DFT results

Calculations on BaCrNiAs$_{2}$ (I$\bar{4}$m2, #119) with DFT (PBEsol) yield a formation energy from the elements of -0.64 eV per atom.
With DFT (PBEsol), we obtain for Hg2Zn2SeS3 (C2) a formation energy from the elements of -0.49 eV per atom.
With PET-OMAD-S (machine-learned potential), we obtain for TaZrSi (Fmmm, #69) a formation energy from the elements of -0.73 eV per atom.
With PET-OMat-S (machine-learned potential), we obtain for La$_{5}$Si (Cmmm, #65) a formation energy from the elements of -0.15 eV per atom.
With HSE06 hybrid DFT, we obtain for W$_{2}$O$_{2}$Cl$_{3}$F$_{3}$ (Pm, #6) (remark: doubtful: it includes the strain energy of another functional's geometry) a formation energy from the elements of -1.82 eV per atom.
Calculations on MgCu$_{4}$Zn (F$\bar{4}$3m, #216) with HSE06 hybrid DFT yield a formation energy from the elements of -0.07 eV per atom.
With r²SCAN+rVV10, we obtain for Rh2Ni (Immm) (remark: doubtful: it includes the strain energy of another functional's geometry) a formation energy from the elements of 0.05 eV per atom.
With DFT (PBEsol), we obtain for GeSn$_{4}$C (Cm, #8) a formation energy from the elements of 0.40 eV per atom.
Calculations on CuNiP (F$\bar{4}$3m, #216) with RPA@r²SCAN yield a formation energy from the elements of -0.18 eV per atom.
Calculations on MgPbF$_{6}$ (Fm$\bar{3}$m, #225) with DFT (PBEsol) yield a formation energy from the elements of -2.50 eV per atom.
Calculations on Hg2SiTe4 (I-42m) with PET-MAD-S 1.6 (machine-learned potential) yield a formation energy from the elements of -0.16 eV per atom.
With rVV10, we obtain for InGaTe$_{2}$S (Cm, #8) a formation energy from the elements of -0.35 eV per atom.
With r2SCAN meta-GGA, we obtain for ZnPbPAs (R3m, #160) a formation energy from the elements of -0.07 eV per atom.
With SevenNet-0 (machine-learned potential), we obtain for Sr$_{3}$PbS$_{4}$ (P4/mmm, #123) a formation energy from the elements of -1.75 eV per atom.
Calculations on CaGeI$_{4}$ (C2/m, #12) with r2SCAN meta-GGA (remark: doubtful: it includes the strain energy of another functional's geometry) yield a formation energy from the elements of -1.23 eV per atom.
With r²SCAN+D3(BJ), we obtain for LiHgI$_{3}$ (C2/m, #12) a formation energy from the elements of -0.96 eV per atom.